DFT results

MACE-MPA-0 (machine-learned potential) gives the (001) surface of La3GeS2 in Immm (12.5 Å film) a surface energy of 0.77 J/m2. EAM (force field) gives the (001) surface of NiAl12 in Im-3 (3.7 Å film) a surface energy of 1.27 J/m2. DFT (r2SCAN) gives the (1 0 0) facet of orthorhombic TiV$_2$WN$_2$ in Imm2 (3.9 Å thick film) a surface energy of 1.90 J/m2. hybrid DFT (HSE06) gives the (0 1 0) facet of monoclinic BaWN$_3$ in C2/m (5.8 Å thick film) a surface energy of 0.83 J/m2. WC gives the (10-10) surface of Sc3PdAl3Si2 in P-62m (17.1 Å film) (remark: doubtful: it includes the strain energy of another functional's geometry) a surface energy of 1.58 J/m2. DFT (LDA) gives the (100) surface of PbClI in P4/nmm (9.5 Å film) (remark: doubtful: it includes the strain energy of another functional's geometry) a surface energy of 0.33 J/m2. PET-OMAD-S (machine-learned potential) predicts that the (1 0 0) facet of monoclinic YAgSnTe$_3$ in P2$_1$/m (8.5 Å thick film) has a surface energy of 0.40 J/m2. DFT (r2SCAN) predicts that the (1 1 0) facet of tetragonal Ta$_8$Sn in I4/mmm (6.9 Å thick film) has a surface energy of 3.06 J/m2. DFT (r2SCAN) predicts that the (010) surface of ZnTiN2 in Pna21 (16.2 Å film) has a surface energy of 1.80 J/m2. r2SCAN+SOC gives the (0001) surface of Ca2RuZn6 in P-3m1 (5.8 Å film) a surface energy of 0.90 J/m2. SevenNet-0 (machine-learned potential) predicts that the (0 1 0) facet of orthorhombic PdAu$_4$Al in Amm2 (4.0 Å thick film) has a surface energy of 0.93 J/m2. DFT-PBEsol predicts that the (0 1 0) facet of monoclinic K$_2$Cd$_3$SnP$_4$ in Cm (6.4 Å thick film) has a surface energy of 0.54 J/m2. DFT (r2SCAN) predicts that the (100) surface of LaCoN3 in P-1 (16.2 Å film) has a surface energy of 0.67 J/m2. DFT-PBEsol gives the (0001) facet of trigonal Ca$_2$IrZn$_6$ in P$\bar{3}$m1 (11.9 Å thick film) a surface energy of 1.03 J/m2. DFT (r2SCAN) gives the (11$\bar{2}$0) facet of rhombohedral Co$_3$Zn in R$\bar{3}$m (5.0 Å thick film) a surface energy of 2.11 J/m2. optB88-vdW gives the (1 0 0) facet of tetragonal CuGaAl in P4/nmm (10.2 Å thick film) (remark: doubtful: it includes the strain energy of another functional's geometry) a surface energy of 1.09 J/m2. AM05 gives the (11$\bar{2}$0) facet of rhombohedral PdNiCu$_2$ in R$\bar{3}$m (5.2 Å thick film) (remark: doubtful: it includes the strain energy of another functional's geometry) a surface energy of 2.32 J/m2. DFT-PBEsol predicts that the (0 1 0) facet of orthorhombic ZrPd$_2$Si$_2$ in Cmc2$_1$ (16.8 Å thick film) has a surface energy of 2.07 J/m2. Stillinger-Weber (force field) predicts that the (11-20) surface of Cd5STe4 in R3m (9.0 Å film) has a surface energy of 0.59 J/m2. LDA (VWN) gives the (0 0 1) facet of monoclinic Y$_2$Zr$_2$N$_3$ in C2/m (11.1 Å thick film) (remark: doubtful: it includes the strain energy of another functional's geometry) a surface energy of 1.95 J/m2. TM predicts that the (100) surface of Au6Cu3Ga2 in P-1 (13.7 Å film) (remark: doubtful: it includes the strain energy of another functional's geometry) has a surface energy of 1.41 J/m2. DFT (r2SCAN) predicts that the (10-10) facet of trigonal BaRuV2O8 in P-3m1 (4.8 Å slab) has a surface energy of 1.40 J/m2. hybrid DFT (HSE06) gives the (10$\bar{1}$1) facet of rhombohedral Li$_4$CaSb$_2$ in R$\bar{3}$m (7.9 Å thick film) a surface energy of 0.58 J/m2. MACE-MPA-0 (machine-learned potential) gives the (0 1 0) facet of orthorhombic Sr$_2$HgAsSb in Cmc2$_1$ (16.7 Å thick film) a surface energy of 0.57 J/m2.